Simulation summary

crystal & space group & system & functional & calculated minimum direct energy gap [eV] \\
\hline
In3GaS4 & Cm & +2% (100) biaxial strain, out-of-plane dimension fixed & HSE06+D3(BJ) & 1.405 \\
C15H26O3S & P1 & - & evGW0@r2SCAN & 7.491 \\